First-principles data

near-interface V_O, amorphous HfO2 on 1L WS2, 1.1 Å from interface 1 on the amorphous HfO2 side
functional: r2SCAN+rVV10
remark: one site in one model; shallow levels aren't counted; the defect moves or rebonds away from this site; a lower structure may be missing
q (stable for all EF in the 1L-WS2 gap): 2 e